{"formula": "W2O2BrCl3", "sg": "#8", "xc": "r2SCAN+rVV10", "E_form [eV/atom]": -1.4}
{"formula": "BiSbIBr", "sg": "#12", "xc": "hybrid DFT (HSE06)", "calculated smallest valence-to-conduction band separation at the same k-point [eV]": 1.15}
{"formula": "K2SnF6", "sg": "P-3m1", "xc": "a symmetry test for piezoelectricity", "absolute c-axis piezoelectric strain coefficient d33 [pC/N]": 0.0, "maximum thickness-mode coupling k_t² for longitudinal bulk acoustic waves [%]": 0.0, "largest d33 over all crystal orientations [pC/N]": 0.0, "maximum longitudinal piezoelectric constant e33 [C m⁻²]": 0.00, "largest transverse piezoelectric stress coefficient e31,f of a film clamped in plane [C m⁻²]": 0.00, "maximum piezoelectric voltage constant g33 [mV m/N]": 0}
{"formula": "LiLaO2", "sg": "#166", "xc": "r2SCAN+U", "lithium-7 quadrupolar coupling [MHz]": 0.723}